DFT results

| crystal | symmetry | method | V/N [Å³/atom] |
|---|---|---|---|
| Ge2MgO6Sn | R3 | r²SCAN+rVV10 | 14 |